{"compound": "In/Cu(111) (single adatom, B step, triangular microfacet)", "method": "transition-state theory on RPBE with r²SCAN+rVV10's prefactor", "remark": "the same calculation in r2SCAN+rVV10 missed its lab check on barriers; the prefactor is assumed, and may be tenfold off", "Γ_ex per path for step descent at 25 °C [s⁻¹]": 1e+08, "Γ_ex per path for step descent at 100 °C [s⁻¹]": 6.4e+08, "Γ_ex per path for step descent at 250 °C [s⁻¹]": 5.1e+09, "Γ_ex per path for step descent at 400 °C [s⁻¹]": 1.6e+10}
{"compound": "interstitial O near the a-HfO2/a-InGa3Zn2O8 interface", "system": "0.4 Å into the amorphous InGa3Zn2O8 from interface 2, bonded to 1 Ga + 1 Hf + 1 O at charge 0, bonded to 1 Ga + 2 Hf + 1 Zn at charge -2", "method": "HSE06", "remark": "one site in one model; a metastable level; this method missed its lab check; includes rebonding", "optical (vertical) transition level ε_opt(-1→-2) with respect to the valence band maximum of amorphous InGa3Zn2O8 [eV]": 3.55, "reorganisation energy released in charge state -2 after vertical charge transition from -1 [eV]": 1.95, "optical (vertical) transition level ε_opt(-2→-1) with respect to the valence band maximum of amorphous InGa3Zn2O8 [eV]": 0.22, "reorganisation energy released in charge state -1 after vertical charge transition from -2 [eV]": 1.37, "mass-weighted displacement ΔQ between charge states -1 and -2 [amu^½ Å]": 7.5}
{"compound": "the reaction CH3CH2I* → CH3CHI* + H* on Ru(0001) precovered with 4.9 C2H5 per nm²", "system": "1.02 nm² cell", "method": "harmonic transition-state theory on rev-vdW-DF2", "remark": "this method missed its lab check on clean surfaces' barriers; the layer has a lower arrangement that the search missed; the barrier may be too high, as the path starts above the reactants' lowest state; the layer rearranges into a higher form than its reference, and a lower one may exist; the search may have missed a lower arrangement of the layer; may be too fast, as any rise to the separated fragments isn't counted; a reactant or product has no intact minimum", "log10(k_1/s⁻¹), forward step, T = 200 °C": -2.0, "log10(k_1/s⁻¹), forward step, T = 300 °C": 0.5, "log10(k_1/s⁻¹), forward step, T = 400 °C": 2.2, "log10(s_r) at 300 °C, with s_r the reactive sticking coefficient without blocking by the layer": -8.9}
{"compound": "substitutional scandium (Sc_Hf) near the interface in an amorphous HfO2-on-SiO2 stack, both layers amorphous", "system": "a-HfO2 side, 0.0 Å from interface 2, site with 7 O nearest neighbors", "method": "HSE06", "remark": "one site in one model; a metastable level; the glass itself may hold the carrier; involves a charge at which the stack's own anions bond to each other; this method missed its lab check", "trap energy E_T − E_V for the +1/0 transition, with respect to the a-HfO2 valence band [eV]": 0.86, "separation between the amorphous HfO2 conduction-band edge and the +1/0 trap level, E_C − E_t [eV]": 4.70, "trap energy E_T − E_V for the +1/0 transition, with respect to the a-SiO2 valence band [eV]": 1.32, "separation between the amorphous SiO2 conduction-band edge and the +1/0 trap level, E_C − E_t [eV]": 6.15}
{"compound": "gaseous MoMe(CO)3", "system": "name: tricarbonyl(methyl)molybdenum", "method": "binary-encounter-Bethe (BEB) theory on G0W0 levels//ωB97X-D3(BJ)", "remark": "not checked against measurements", "ionization rate constant K_iz for Maxwellian electrons at T_e = 2 eV [m³/s]": 8.9e-16, "ionization rate constant K_iz for Maxwellian electrons at T_e = 3 eV [m³/s]": 5.3e-15, "ionization rate constant K_iz for Maxwellian electrons at T_e = 5 eV [m³/s]": 2.8e-14, "ionization rate constant K_iz for Maxwellian electrons at T_e = 10 eV [m³/s]": 1.3e-13}
{"compound": "Si(100)-(2×1), with one H on each dimer atom", "system": "Ta atom (in a molecule with no bond to the surface; bonded to 5 N) of intact adsorbed Ta(NMe2)5, coverage 0.85 per nm²", "method": "r²SCAN+rVV10", "minimum bond distance r_min(Ta–N) [Å]": 1.98, "longest Ta–N bond length [Å]": 2.04, "vertical distance above the highest heavy atom of the adsorbate-free surface [Å]": 4.6}
{"compound": "gallium mononitride", "space_group": "P63mc", "system": "Se_N at a c-type screw threading dislocation, b = [0001], line direction [0001], lowest-energy core found, one defect every 10.4 Å along the line", "method": "HSE06 on r²SCAN geometries", "remark": "the same calculation in r2SCAN missed its lab check in Si", "dislocation binding energy of the defect with charge +1, positive if attractive [eV]": 2.20}
{"compound": "hexagonal lanthanum sesquioxide", "system": "Co_i defect", "method": "r²SCAN with HSE06 band edges", "remark": "a lower state may be missing; less sure for a partly filled d or f shell; r2SCAN misplaces the host's 4f levels; the host's gap may be too narrow", "(+3/+2) thermodynamic transition level above the valence band edge [eV]": 1.18, "(+3/+2) thermodynamic transition level below the conduction band edge [eV]": 4.10, "(+2/+1) thermodynamic transition level above the valence band edge [eV]": 2.21, "(+2/+1) thermodynamic transition level below the conduction band edge [eV]": 3.07, "(+1/-1) thermodynamic transition level above the valence band edge [eV]": 3.89, "(+1/-1) thermodynamic transition level below the conduction band edge [eV]": 1.39}
{"compound": "the reaction CH3* → CH2* + H* on Al/Sc-terminated Al3Sc(111) precovered with 8.6 CH3 per nm²", "system": "1.16 nm² cell", "method": "harmonic transition-state theory on r²SCAN+rVV10//rev-vdW-DF2", "remark": "the same calculation in rev-vdW-DF2 missed its lab check on clean surfaces' barriers", "log10(k_1/s⁻¹), forward step, T = 200 °C": 1.6, "log10(k_1/s⁻¹), forward step, T = 300 °C": 3.6, "log10(k_1/s⁻¹), forward step, T = 400 °C": 5.1, "log10 of the site-normalized backward rate constant in s⁻¹ at unit coverages, 300 °C": 2.8}
{"compound": "CaMgSi2O6 with an amorphous structure", "system": "reaction Si-O + HF → Si-F + H-O of one molecule with one Si-O bond, attack at Si with 4 O nearest neighbors, breaking a typical 1.67 Å bond to O, which has 2 Si and 1 Ca neighbors and bond angles of 88° and 111° with that bond", "method": "r²SCAN on r²SCAN+rVV10 geometries", "remark": "the same calculation in r2SCAN+rVV10 missed its lab check on reaction energies; a learned potential made the glass; other bonds change too; the search is unsure in glasses with a metal", "ΔE_rxn (vs. free molecule + empty glass, negative = favourable) [eV]": -0.17}
{"compound": "a-In-Zn-O (cation ratio In:Zn = 1:2)", "system": "Zn atom (bonded to 4 O; 2.37 Å from the defect) at interstitial H (charge +1; as a hydroxyl; nearest metals Zn at 2.3 Å, Zn at 2.4 Å, Zn at 2.5 Å, In at 2.6 Å and Zn at 2.7 Å)", "method": "LAK on r²SCAN geometries", "remark": "such values missed their lab check; a learned potential made the glass; includes a lasting rearrangement of the glass", "nuclear quadrupole coupling constant C_Q of ⁶⁷Zn [MHz]": -15.9}
{"compound": "pristine monoclinic HfO2(-111)", "system": "etch step *HfF + HF(g) → *HfF-F + H (on 1 O), where F is shared with Hf (HF splitting its H-F bond; once the site has reacted with 1 HF), surface area of 1.31 nm² per cell", "method": "r²SCAN+rVV10", "ZPE contribution to the adsorption energy of the unreacted adsorbed state [eV]": 0.06, "ΔE_ZPE for the reaction, from isolated reactants to product [eV]": 0.12}